Computed values

According to DFT-r2SCAN, CdGa4Sb4Se (Cm) has a hole conductivity effective mass (directional harmonic mean) of 0.066 m0.